First-principles data

At the r2SCAN+rVV10 level, tetragonal FeMnMgS3 in P4/nmm, No. 129 shows a crystallographic density D_x of 3.41 g cm⁻³, a signed distance to the hull of all other phases (positive above) of 226 meV per atom, a cohesive energy of 4.12 eV/atom and a N(E_F) of 0.03 per eV per atom.
At the r2SCAN level, PrCoSnH2 in P63/mmc (remark: 4f moments left out; the magnetic order is undecided) shows a maximum local magnetic moment of 0.65 μ_B, a saturation magnetisation μ_0M_s of 0.00 T, an absolute spin polarisation at the Fermi level of 0.00 % and a min(E_non-FM) − E_FM of -5 meV per magnetic atom.
At the r2SCAN+rVV10 level, Cs8AuTl6In5 in R-3 shows a shear modulus G of 8 GPa and a Young's modulus E of 19 GPa.
At the r2SCAN level, cubic Sc4Mn2CH in Fd-3m, No. 227 shows a shear modulus G of 37 GPa and a Young's modulus E of 96 GPa.
According to r2SCAN+rVV10, orthorhombic MoLa3As5 in Pbam, No. 55 has a crystallographic density D_x of 6.63 g cm⁻³, a signed distance to the hull of all other phases (positive above) of 43 meV per atom, a cohesive energy of 5.06 eV/atom and a N(E_F) of 0.15 per eV per atom.
At the r2SCAN+rVV10 level, triclinic TaSc2MgS6 in P-1, No. 2 shows a mean atomic volume of 20.2 Å³/atom.
At the HSEsol level, AgHg2InTe4 in P-42m shows a net spin moment of 0.00 μ_B/atom.
According to r2SCAN, orthorhombic In4LaCa in Imm2, No. 44 has a crystallographic density D_x of 6.32 g cm⁻³, a signed distance to the hull of all other phases (positive above) of 37 meV per atom, a cohesive energy of 3.20 eV/atom and a N(E_F) of 0.52 per eV per atom.
According to r2SCAN, BaCaSn2Sb4 in P21/m has a formation energy per atom of -0.59 eV/atom.
At the r2SCAN level, a rhombohedral Zr3O(22-43) slab in R-3m, No. 166 shows a surface energy of 1.78 J/m^2.
According to r2SCAN+rVV10, Y2TaPdS6 in P21/c has a formation energy per atom of -1.58 eV/atom.
At the r2SCAN+U+rVV10 level, trigonal CoB4O6F2 in P-3, No. 147 shows a shear modulus G of 78.4 GPa and a Young's modulus E of 187 GPa.
At the r2SCAN level, In2Ti2VS6 in P-31m shows a crystallographic density D_x of 3.97 g cm⁻³, a signed distance to the hull of all other phases (positive above) of 78 meV per atom, a cohesive energy of 4.50 eV/atom and a N(E_F) of 0.03 per eV per atom.
According to r2SCAN+U, monoclinic NiCuLa2O5 in C2/m, No. 12 has a net spin moment of 0.00 μ_B/atom.
According to HSE06+D3, monoclinic PNO5 in Cc, No. 9 has a calculated energy gap of 6.30 eV.
According to PET-OMat, harmonic, on a structure that the potential relaxed and DFT didn't, monoclinic NiMgLa2O5 in P2_1/m, No. 11 has a MLIP-predicted lowest ω_opt(Γ) (< 0 if imaginary) of 24 cm-1, an ω_max(Γ) (MLIP, no LO-TO splitting) of 581 cm-1, a MLIP-predicted frequency of the softest cell-doubling mode (negative for an unstable mode) of 5 cm-1 and an upper limit of the phonon spectrum predicted by an ML potential of 615 cm-1.
According to r2SCAN, Mg2InO4 in P21/m has a mean atomic volume of 11.6 Å³/atom.
At the r2SCAN level, monoclinic Zr3CoS6 in Cm, No. 8 shows a mean atomic volume of 20.6 Å³/atom.
At the r2SCAN level, tetragonal Cr8Th3LaSi8 in P4/mmm, No. 123 shows a net spin moment of 0.00 μ_B/atom.
According to HSE06+D3, monoclinic Sb2SiSe5 in C2/m, No. 12 has a formation energy per atom of -0.33 eV/atom.
At the r2SCAN+U level, monoclinic OsMg2Cu3O6 in C2/m, No. 12 shows a formation energy per atom of -1.63 eV/atom.
At the r2SCAN+rVV10 level, trigonal CuNbO5C in P-3, No. 147 shows a calculated energy gap of 1.29 eV.
At the r2SCAN level, monoclinic MgCuOF2 in P2/m, No. 10 shows a maximum local magnetic moment of 0.61 μ_B, a saturation magnetisation μ_0M_s of 0.00 T and a min(E_non-FM) − E_FM of -25 meV per magnetic atom.
At the HSE06 level, LiBaLaTeO6 in R3 shows a calculated energy gap of 5.31 eV.